{"compound": "TiCl4 adsorbed on fluorinated MgO(111), with 13.1 bridging F per nm²", "system": "associative (non-dissociative) adsorption at 1.09 nm⁻²", "method": "r2SCAN+rVV10", "remark": "not checked against measurements", "Ead (negative values indicate attraction to the surface) [eV]": -0.35}
{"compound": "GaMe3 adsorbed on bare α-MoO3(010)", "system": "associative (non-dissociative) adsorption at 0.77 nm⁻²", "method": "HSE06-D3//r2SCAN+rVV10", "remark": "not checked against measurements; the gap nearly closes, so it's sensitive to the cell and method; at best metastable, as a reacted form is lower in r2SCAN+rVV10", "Ead (negative values indicate attraction to the surface) [eV]": -0.45}
{"compound": "WCl5 adsorbed on amorphous Al2O3 with 7.2 OH per nm²", "system": "coverage 0.90 per nm², intact", "method": "rev-vdW-DF2//r2SCAN+rVV10", "remark": "not checked against measurements; one small patch, and a learned potential made the glass; the surface is metastable, as it has a lower form", "Ead (negative values indicate attraction to the surface) [eV]": -1.86}
{"compound": "aniline adsorbed on aminated monoclinic HfO2(001), with 3.8 bridging NH2 and 3.8 bridging OH per nm²", "system": "coverage 0.95 per nm², intact", "method": "RPA@PBEsol//r2SCAN+rVV10", "remark": "not checked against measurements; the surface is metastable, as it has a lower form", "Ead (negative values indicate attraction to the surface) [eV]": -0.87}
{"compound": "O₃ adsorbate on Si–CH₃-functionalized α-cristobalite SiO₂(101) (Si–CH₃: 4.9 nm⁻²)", "system": "associative (non-dissociative) adsorption at 0.61 nm⁻²", "method": "RPBE-D3//r2SCAN+rVV10", "remark": "not checked against measurements; at best metastable, as a reacted form is lower in r2SCAN+rVV10", "Ead (negative values indicate attraction to the surface) [eV]": -0.13}
{"compound": "atomic F adsorbed on bare 4H-SiC(11-20)", "system": "coverage of 0.93 nm⁻²", "method": "r2SCAN+rVV10", "remark": "this method missed its lab check", "Ead (negative values indicate attraction to the surface) [eV]": -5.49, "ΔE_ads relative to ½ F₂(g) [eV]": -4.62}
{"compound": "ZrCl₄ adsorption complex on an isolated two-dimensional WSe₂ single layer", "system": "associative (non-dissociative) adsorption at 0.66 nm⁻²", "method": "ωB97M-V//r2SCAN+rVV10", "remark": "not checked against measurements", "Ead (negative values indicate attraction to the surface) [eV]": -0.57}
{"compound": "pyridine adsorbed on bare wurtzite ZnO(10-10)", "system": "associative (non-dissociative) adsorption at 0.75 nm⁻²", "method": "RPBE-D3//r2SCAN+rVV10", "Ead (negative values indicate attraction to the surface) [eV]": -1.38}
{"compound": "single O atom on β-phase Si₃N₄(0001) with surface densities of 6.0 nm⁻² NH₂ and 6.0 nm⁻² NH", "system": "coverage of 0.67 nm⁻²", "method": "ωB97M-V//r2SCAN+rVV10", "remark": "not checked against measurements; at best metastable, as a reacted form is lower in r2SCAN+rVV10", "Ead (negative values indicate attraction to the surface) [eV]": -2.23, "ΔE_ads relative to ½ O₂(g) [eV]": 0.45}
{"compound": "atomic O adsorbed on fluorinated monoclinic ZrO2(001), with 7.5 bridging F per nm²", "system": "coverage of 0.93 nm⁻²", "method": "RPBE-D3//r2SCAN+rVV10", "remark": "not checked against measurements", "Ead (negative values indicate attraction to the surface) [eV]": -1.85, "ΔE_ads relative to ½ O₂(g) [eV]": 1.05}
{"compound": "MoI₄ on Si-terminated tetragonal MoSi₂(112)", "method": "r2SCAN+rVV10//rev-vdW-DF2", "remark": "the same calculation in rev-vdW-DF2 missed its lab check; some starts fell apart, so it may be short-lived", "adsorption energy, with more negative values meaning stronger binding [eV]": -3.49, "energy of formation from Mo(s), HI(g) and H₂(g) [eV]": -4.84}
{"compound": "H2 adsorbed on Ir(111) precovered with 2.5 (EtCp) per nm²", "system": "1.61 nm² cell", "method": "rev-vdW-DF2", "remark": "this method missed its lab check on clean surfaces; it may split as it lands", "adsorption energy, with more negative values meaning stronger binding [eV]": -0.08}
{"compound": "HCl(ads) on CoSi(100) with Co/Si termination", "method": "rev-vdW-DF2", "remark": "this method missed its lab check", "adsorption energy, with more negative values meaning stronger binding [eV]": -0.47}
{"compound": "Al(CH₃)₃ on F/Mo(110) at an F precoverage of 10.7 atoms/nm²", "system": "1.12 nm² surface supercell", "method": "optB88-vdW//rev-vdW-DF2", "remark": "the same calculation in rev-vdW-DF2 missed its lab check on clean surfaces; the layer rearranges into a higher form than its reference, and a lower one may exist; the layer has a lower arrangement that the search missed", "adsorption energy, with more negative values meaning stronger binding [eV]": -1.54}
{"compound": "MeOH adsorbed on AlN(0001), with NH2 on three in four of the top Al atoms and NH3 on the rest", "system": "associative (non-dissociative) adsorption at 1.00 nm⁻²", "method": "RPBE-D3//r2SCAN+rVV10", "remark": "not checked against measurements; the slab has an unscreened polarization field", "Ead (negative values indicate attraction to the surface) [eV]": -0.40}
{"compound": "Co(tmeda)Cl2 adsorbed on Al/Co-terminated CoAl(110)", "system": "tmeda: tetramethylethylenediamine", "method": "optB88-vdW//rev-vdW-DF2", "remark": "the same calculation in rev-vdW-DF2 missed its lab check; some starts fell apart, so it may be short-lived", "adsorption energy, with more negative values meaning stronger binding [eV]": -2.04, "formation energy with Co(s), CH₄(g), NH₃(g), HCl(g) and H₂(g) as reference species [eV]": 2.79}
{"compound": "OH/Si(100)-p(2×2), clean surface with buckled dimers", "system": "associative (non-dissociative) adsorption at 0.85 nm⁻²", "method": "r2SCAN+rVV10", "remark": "this method missed its lab check", "Ead (negative values indicate attraction to the surface) [eV]": -4.53}
{"compound": "N(CH₃)₃ on Co(0001)", "method": "optB88-vdW//rev-vdW-DF2", "remark": "the same calculation in rev-vdW-DF2 missed its lab check", "adsorption energy, with more negative values meaning stronger binding [eV]": -1.09, "formation energy relative to CH₄(g), NH₃(g) and H₂(g) [eV]": 1.52}
{"compound": "(3-aminopropyl)triethoxysilane adsorbed on W(110), with half a layer of O in threefold hollows (2×1)", "system": "associative (non-dissociative) adsorption at 0.59 nm⁻²", "method": "rev-vdW-DF2", "remark": "not checked against measurements", "Ead (negative values indicate attraction to the surface) [eV]": -1.99}
{"compound": "atomic H adsorbed on GaN(0001), with OH on three in four of the top Ga atoms and H2O on the rest", "system": "coverage 0.95 per nm²", "method": "r2SCAN+rVV10", "remark": "not checked against measurements; a self-trapped state could be lower; the gap nearly closes, so it's sensitive to the cell and method; distant slab atoms move, so it may depend on the cell's size; the slab has an unscreened polarization field; the surface is metastable, as it has a lower form", "Ead (negative values indicate attraction to the surface) [eV]": -1.48, "ΔE_ads relative to ½ H₂(g) [eV]": 0.86}
{"compound": "O2 adsorbed on bare Cu(100)", "system": "coverage 0.99 per nm², intact", "method": "rev-vdW-DF2", "remark": "the same calculation in r2SCAN+rVV10 missed its lab check", "Ead (negative values indicate attraction to the surface) [eV]": -1.88}
{"compound": "Al(CH3CH(CH2)CH3)2(iPr-amd) adsorbed on Al/Ni-terminated NiAl(110)", "system": "iPr-amd: N,N'-diisopropylacetamidinate", "method": "r2SCAN+rVV10//rev-vdW-DF2", "remark": "the same calculation in rev-vdW-DF2 missed its lab check", "adsorption energy, with more negative values meaning stronger binding [eV]": -1.17, "ΔE_form (ref. Al(s), CH₄(g), NH₃(g), H₂(g)) [eV]": 10.84}
{"compound": "NH₃ on hydroxylated SrO-terminated tetragonal SrTiO₃(001) with 3.3 μ2-OH (Sr–OH–Sr) and 3.3 lattice OH per nm²", "system": "associative (non-dissociative) adsorption at 0.83 nm⁻²", "method": "RPBE-D3//r2SCAN+rVV10", "remark": "not checked against measurements; the real surface's reconstruction is left out; the surface is metastable, as it has a lower form", "Ead (negative values indicate attraction to the surface) [eV]": -0.63}
{"compound": "SiMeCl3 adsorbed on Ru(0001), with a quarter layer of O in hcp hollows (2×2)", "system": "associative (non-dissociative) adsorption at 0.99 nm⁻²", "method": "vdW-DF2", "remark": "not checked against measurements; at best metastable, as a reacted form is lower in r2SCAN+rVV10", "Ead (negative values indicate attraction to the surface) [eV]": -0.55}